DFT results

α-cristobalite SiO2(101) surface with 4.9 single silanol groups per nm², band of the antisymmetric deformation of CH3 bonded to C (mixed with the scissor of CH2 bonded to C and N; 2 modes per cell) at the reacting site before the step O-Hf(NEtMe)(OH)2* + H2O → O-Hf(OH)3* + HNEtMe (earlier: Hf(NEtMe)4 binds at O-H and loses NEtMe as HNEtMe, then H2O replaces the grafted group's NEtMe with OH, releasing HNEtMe (twice)), 1.6 nm² surface cell; DFT-PBEsol (remark: not checked against measurements; rough, from few k-points); IIR per cell (in-plane, x + y): 7.9 km/mol